compound & system & method & remark & bond distance of the new H-As bond in the product state [Å] \\
\hline
otherwise clean InAs(110) surface & reaction AsH2* → AsH* + H* (decomposition of an adsorbed fragment; the group's H moves to a surface As atom that is three or more bonds from its site) at two bonded surface atoms (In-AsH2 and As-H), 1.57 nm² simulation cell & r2SCAN+rVV10 & the surface rearranged as it relaxed & 1.51 \\